According to r2SCAN meta-GGA, the ReCr₄ (310) surface [I4/m, no. 87] (remark: on (310), next to Cr) has a barrier to splitting adsorbed H2O in r2SCAN of 0.32 eV, an energy of H2O's fragments side by side in r2SCAN of -2.69 eV and a transition-state energy for splitting H2O in r2SCAN of -0.437 eV. At the r2SCAN+DMFT at 600 K, paramagnetic level, Rb2LiMoCl6 [Fm-3m] (double counting: following, kelvin: 600) shows a paramagnet's largest lasting local moment along one axis by DMFT of 2.80 μB and a largest instantaneous local moment along one axis by DMFT of 2.98 μB. At the r2SCAN meta-GGA level, InNi₂Zr₂ [P4/mbm, no. 127] shows a formation energy of -0.55 eV/atom. At the scattering in proportion to the density of states in r2SCAN with spin-orbit coupling level, HgNO2 [P21/c] (temperature: 300, doping: 20) shows a Seebeck coefficient with 10²⁰ electrons per cm³ at 300 K, with scattering in proportion to the density of states of -149 μV/K and a Seebeck coefficient with 10²⁰ holes per cm³ at 300 K, with scattering in proportion to the density of states of 123 μV/K. At the RPBE level, the (10-10) surface of AlZr3N2 [P63/mmc] shows an adsorption energy of CO by RPBE of -1.534 eV. According to r2SCAN meta-GGA, Cu₃Ni₂La₃ [Cmcm, no. 63] has a net magnetic moment of 0.00 μB/atom. According to r2SCAN meta-GGA, L12 Mn₃Ge has a volume of 13.8 Å³/atom. At the the study of adsorption in HSE06+D4 (starting from r2SCAN's structures) level, the BeSiP₂ (110) surface [I4̄2d, no. 122] shows an adsorption energy of CO by HSE06+D4 of -0.86 eV. At the DFT (PBEsol) level, the WC-type vanadium mononitride (112̄1) surface shows a work function of 3.37 eV. Measurements on VN (Fm-3m) find a work function of 3.56 eV. At the r2SCAN, against HSE06's band edges level, Ti incorporated on the Ta sublattice (TiTa) in TaLi₅O₅ [C2/m, no. 12] shows a defect's donor level, below the conduction-band bottom of 4.48 eV. At the r2SCAN+rVV10 level, the (10-12) surface of YRh2 [P63/mmc] shows a work function of 3.51 eV. According to r2SCAN meta-GGA, Mo₈Hf₂₄C₃₂O [Cm, no. 8] (no spin) has a density of 11.73 g/cm³, a cohesive energy of 7.63 eV/atom and a states at Fermi level of 0.195 per eV per atom. At the r2SCAN, against HSE06's band edges level, Pd on Si's site in Be2SnSiAs4 [I-4] shows a defect's donor level, below the conduction-band bottom of 1.09 eV, a defect's acceptor level, above the valence-band top of 0.57 eV, a defect's deepest level, from the nearer band edge of 0.57 eV, a peak of the defect's emission of 0.63 eV and a defect's classical barrier to capture of 0.89 eV. According to r2SCAN meta-GGA, Cu₂LaSb₂ [P4/nmm, no. 129] has a volume of 21.9 Å³/atom. According to r2SCAN meta-GGA, γ-WFe₂O₆ has a free energy of adsorbed OH of 1.29 eV, an overpotential of oxygen evolution of 0.54 V, a free energy of the step from OH to O of 1.77 eV and a distance from 1.6 eV of the free energy of the step from OH to O of 0.17 eV. According to r2SCAN meta-GGA, SnY₄N₃ [P6₃/mmc, no. 194] has a net magnetic moment of 0.00 μB/atom.